{"formula": "fcc Rh Σ3(112)[1-10] symmetrical tilt grain boundary with Zr solute", "case": "solute swapped for a Rh atom 3.6 Å from the plane of the boundary, one per 0.71 nm² of boundary area", "xc": "r²SCAN", "remark": "this method missed its lab check", "impurity segregation energy with respect to the substitutional position in bulk Rh (negative = attractive) [eV]": 0.05}
{"formula": "Ru-segregated Rh(111)/Ti(0001) coincidence interface", "case": "areal solute density 1/1.00 nm⁻², commensurate 16:13 surface cells, θ = 13.9°, ε(Ti) = 1.6%, 1.6%", "xc": "r²SCAN", "remark": "not checked against measurements; an idealized interface, with no sites tried inside the Ti; a lower structure may exist", "segregation energy at the most stable site, relative to a substitutional site in bulk Rh (negative = favorable segregation) [eV]": 0.12}
{"formula": "Ta at the coincidence interface of Rh(111) with Ti-terminated TiN(111)", "case": "one solute atom per 1.00 nm², matched at 16:13 surface cells, rotated by 13.9°, TiN strained by -0.4% and -0.4%", "xc": "RPBE", "remark": "not checked against measurements; an idealized interface, with no sites tried inside the TiN", "segregation energy at the most stable site, relative to a substitutional site in bulk Rh (negative = favorable segregation) [eV]": 0.15}
{"formula": "Ta at the coincidence interface of Rh(111) with β-Si3N4(0001)", "case": "substituting on the most open Rh site, one solute atom per 1.56 nm², matched at 25:3 surface cells, rotated by 30°, Si3N4 strained by 2% and 2%", "xc": "r²SCAN", "remark": "not checked against measurements; an idealized interface, with no sites tried inside the Si3N4", "impurity segregation energy with respect to the substitutional position in bulk Rh (negative = attractive) [eV]": 0.22}